At the harmonic transition-state theory on rev-vdW-DF2 level, the reaction IrH(CO)3* + H* → Ir(CO)3* + H2* on Al/Ir-terminated IrAl(110) (remark: this method missed its lab check on barriers; only an estimate, as no saddle converged) shows a log₁₀(k_1/s⁻¹), forward step, per site with θ = 1 for each adsorbed reactant, T = 200 °C of -0.7, a log₁₀(k_1/s⁻¹), forward step, per site with θ = 1 for each adsorbed reactant, T = 300 °C of 1.7, a log₁₀(k_1/s⁻¹), forward step, per site with θ = 1 for each adsorbed reactant, T = 400 °C of 3.3 and a base-10 logarithm of the per-site reverse rate constant in s⁻¹ at 300 °C and unit coverages of 4.7.

According to DD-PBE0, one F atom replacing one O atom in a-InGaZnO4 at a reduced density of 5.24 g/cm³ (at an O site originally bonded to Ga at 1.81 Å, Ga at 1.86 Å, Zn at 2.00 Å, Fermi level at the conduction band minimum, against ½F2 and ½O2) (remark: a learned potential made the glass; not checked against measurements; one site in one model) has an E^f (q = +1) of -0.52 eV and an E^f (q = -1) of -0.34 eV.

At the TASK level, Mg on In's site with added H near the interface of amorphous Al2O3 on bixbyite In2O3(001) (3.8 Å into the bixbyite In2O3 from interface 1) (remark: one site in one model; one charge is only metastable; the passivant doesn't stay bonded at the defect; the same calculation in HSE06 missed its lab check) shows a +2/0 thermodynamic transition level with respect to the VBM of bixbyite In2O3 of -0.27 eV.

According to ωB97M-V/SMD//B3LYP-D4, the third transition state in the aqueous cleavage of the Si-O bond of Si(OH)3-OB(OH)3⁻ (a cluster model of borosilicate glass) by H3PO4 (3 further explicit waters, etchant at 1 mol/L, associative path; at this point: Si-O breaks and H transfer) has a WBI(Si–O_leaving) of 0.29, a q_IAO(central Si) of 1.89 e and an IAO atomic charge on the departing O atom of -0.76 e.